Computed values

1. Co4Pd3Pt2Ni4 in Cm: PBEsol electronic density of states near the Fermi level (within about 0.4 eV) 1.213 states/eV per atom, degree of spin polarisation around EF -61.57 %, maximum local spin moment 1.880 μ_B, excess enthalpy over a mechanical mixture of I4/m Co₄Pt₅Ni₄ and I4/m Co₄Pd₅Ni₄ 6.322 meV atom⁻¹